{"compound": "monoclinic CeHf3Si4", "space_group": "Pm", "system": "-0.5% uniaxial strain along [100]", "method": "r2SCAN meta-GGA", "strain energy per atom [meV per atom]": 0.348, "uniaxial stress σ (positive in tension) [GPa]": -1.118}